monoclinic yttrium niobium oxide (YNbO₄) in P2₁, no. 4, neutral vacancy on the Nb sublattice, supercell of 24 atoms / GGA-PBEsol / calculated gap between filled and empty levels 1.120 eV